Calculated properties

an O vacancy holding one H in amorphous In-Ga-Zn oxide (In:Ga:Zn = 3:1:2), mean over sites by HSE06 + transition-state theory with r2SCAN prefactors (remark: a learned potential made the glass; not checked against measurements; in r2SCAN it would probably ionise first at some sites) => log10 of the hop rate (s⁻¹) for the lowest-barrier H jump between metal atoms, charge state +1, 100 °C -8.4, log10 of the hop rate (s⁻¹) for the lowest-barrier H jump between metal atoms, charge state +1, 250 °C -2.3, log10 of the hop rate (s⁻¹) for the lowest-barrier H jump between metal atoms, charge state +1, 400 °C 1.0
O vacancy binding two H atoms in amorphous Ga-Zn-O (Ga:Zn = 5:1), mean value over the sites by HISS + transition-state theory with r2SCAN prefactors (remark: a learned potential made the glass; not checked against measurements) => log10 k, k in s⁻¹, for the lowest-barrier conversion of two H on metals into one H on metal and one hydroxyl, charge state 0, 100 °C -7.8, log10 k, k in s⁻¹, for the lowest-barrier conversion of two H on metals into one H on metal and one hydroxyl, charge state 0, 250 °C -1.8, log10 k, k in s⁻¹, for the lowest-barrier conversion of two H on metals into one H on metal and one hydroxyl, charge state 0, 400 °C 1.6